Calculated properties

Q: What does optB88-vdW//rev-vdW-DF2 give for an adlayer of CO on Rh(211) (1.07 nm² cell) (remark: at best metastable in rev-vdW-DF2; a forced packing, past saturation; may be far too high, as forms that rebuild the surface were set aside)?
A: The average adsorption energy per adsorbate at a coverage of 17.8 nm⁻² (negative if bound) is -0.94 eV.

Task: estimate the optB88-vdW//rev-vdW-DF2 result for molecularly adsorbed 1,3-cyclohexadiene on Ru (10-11) (1.59 nm² cell, chd: 1,3-cyclohexadiene) (remark: not checked against measurements).
Answer: average adsorption energy per adsorbate at a coverage of 1.3 nm⁻² (negative if bound) -2.48 eV, average adsorption energy per adsorbate at a coverage of 1.9 nm⁻² (negative if bound) -2.52 eV and average adsorption energy per adsorbate at a coverage of 3.8 nm⁻² (negative if bound) -1.67 eV

Q: What does r2SCAN+rVV10//rev-vdW-DF2 give for an adlayer of AlCl on Mo(110) (1.12 nm² cell) (remark: not checked against measurements)?
A: The average adsorption energy per adsorbate at a coverage of 0.9 nm⁻² (negative if bound) is -3.19 eV, the average adsorption energy per adsorbate at a coverage of 7.1 nm⁻² (negative if bound) is -3.52 eV, the average adsorption energy per adsorbate at a coverage of 8.9 nm⁻² (negative if bound) is -3.52 eV, the average adsorption energy per adsorbate at a coverage of 10.7 nm⁻² (negative if bound) is -3.41 eV, the average adsorption energy per adsorbate at a coverage of 11.6 nm⁻² (negative if bound) is -3.17 eV and the average adsorption energy per adsorbate at a coverage of 12.5 nm⁻² (negative if bound) is -2.96 eV.

Q: What does RPBE//rev-vdW-DF2 give for NO-covered Co/Si-terminated CoSi2(110) (1.21 nm² cell) (remark: not checked against measurements)?
A: The average adsorption energy per adsorbate at a coverage of 0.8 nm⁻² (negative if bound) is -1.78 eV, the average adsorption energy per adsorbate at a coverage of 3.3 nm⁻² (negative if bound) is -1.78 eV, the average adsorption energy per adsorbate at a coverage of 4.9 nm⁻² (negative if bound) is -1.67 eV, the average adsorption energy per adsorbate at a coverage of 6.6 nm⁻² (negative if bound) is -1.65 eV, the average adsorption energy per adsorbate at a coverage of 8.2 nm⁻² (negative if bound) is -1.59 eV and the average adsorption energy per adsorbate at a coverage of 9.9 nm⁻² (negative if bound) is -1.52 eV.

Q: What does rev-vdW-DF2 give for an adlayer of PF3 on Ir(111) (1.03 nm² cell) (remark: at best metastable in rev-vdW-DF2; a forced packing, past saturation)?
A: The average adsorption energy per adsorbate at a coverage of 7.8 nm⁻² (negative if bound) is -0.17 eV.